Crystal, Space group, System, Functional, Remark, Result, lab value
FeB2, Pnma, "(100) surface, 4.8 Å film", vdW-DF-cx, -, conduction band minimum below the vacuum level 5.4 eV, -
W3S4Se2, Cm, "sheet, 2 layers", r²SCAN+rVV10, -, calculated lowest direct band-gap energy E_dir 1.292 eV, -
Al3N2As, Imm2, "neutral vacant arsenic site, 30 atoms per supercell, pure elements as reference", PBE+D3(BJ), doubtful: it includes the strain energy of another functional's geometry, formation enthalpy 1.6 eV, -
LiAlO2(001), P4_12_12, 6.3 Å slab, WC, -, conduction band minimum below the vacuum level 2.6 eV, -
CrSi(001), P2_13, 6.8 Å slab, GGA-PBEsol, doubtful, calculated band gap 0.0 eV, "bulk CrSi (P213): band gap 0 eV (metallic, no gap)"
GeSi2N4, Pm, "neutral N vacancy (site 5 of 8), 28-atom cell", r²SCAN, -, calculated HOMO-LUMO energy gap ΔEHL 0.000 eV, -
Mg2ZrO4, I-42d, -, r²SCAN, -, cell volume per atom 14 Å^3/atom, -
hcp Ru, P63/mmc, "(10-10) surface, 4.7 Å film", GGA-PBE, -, surface energy γ 2.8 J m⁻², -
γ-Y2Si2O7, P21/c, "Zr substituting for Y, 25% Zr", GGA-PBEsol, doubtful, largest single-site spin moment (m_max) 0.636 Bohr magnetons, -
LaSc3N4, Cmmm, "neutral vacant scandium site (site 2 of 2), 32 atoms per supercell", GGA-PBE, -, average displacement of first-nearest-neighbor atoms away from the defect site 0.175 Å; maximum host-atom displacement 0.210 Å, -
GeAsSe, -, two-dimensional (2D) nanosheet, r²SCAN, -, conduction band minimum below the vacuum level 3.7 eV, -
Cs5AgS3, P-62m, -, GGA-PBE, -, electron effective mass m* 0.36 m_0, -
ordered Sn0.5Si0.5O2(010), P2_1/c, 6.8 Å slab, HSE06@PBE, -, conduction band minimum below the vacuum level 5.5 eV, -
NbSnS4, P2/m, -, optB88-vdW, -, electronic density of states near the Fermi level (within about 0.4 eV) 0.361 states/eV per atom, -
KMnS2, C2/c, -, SevenNet-0 (machine-learned potential), -, cell volume per atom 25 Å^3/atom, -
Ga2In3As5, R3m, "(11-20) surface, 4.2 Å film", GGA-PBEsol, -, surface energy γ 0.5 J m⁻², -
MgAgSb, F-43m, "Si substituting for Sb, 1 in 8", LDA+SOC, -, electronic density of states near the Fermi level (within about 0.4 eV) 0.168 states/eV per atom, -
CsK3Cl4, R-3m, "(11-20) surface, 11.6 Å film", PET-OMat-S (machine-learned potential), -, surface energy γ 0.2 J m⁻², -
Ge-III(001), -, "H-passivated thin film, t = 8.9 Å", GGA-PBE, -, calculated band gap 1.3 eV, -
Au2Cu, P-3m1, "Fe substituting for Cu, 1 in 9", SevenNet-l3i5 (machine-learned potential), -, ΔE_sub 0.9 eV, -
PtAgCuIn, Pmmm, -, DFT-LDA, -, electronic density of states near the Fermi level (within about 0.4 eV) 0.363 states/eV per atom, -
HfTaTe4, P2/m, "two-dimensional (2D) nanosheet, 4L", rev-vdW-DF2, -, electronic density of states near the Fermi level (within about 0.2 eV) 0.510 states/eV per atom, -
ordered Cd0.6Hg0.2Zn0.2Te, Cm, -, Stillinger-Weber (force field), -, lowest zone-center optical phonon frequency (negative if imaginary) 46.60 cm-1, -
bcc Cr, -, "neutral hydrogen at an interstitial site, 32 atoms per supercell, pure elements as reference", GGA-PBEsol, -, formation enthalpy 0.5 eV, -